AuI (space group Fddd), nickel incorporated on the gold sublattice, 1-in-16 replacement | r2SCAN+rVV10 | lattice parameter a: 8.841 Å | b lattice parameter: 9.473 Å | c: 13.00 Å | avg. dopant–NN distance (2 neighbors): 2.458 Å | relative change in volume per atom: -1.048 %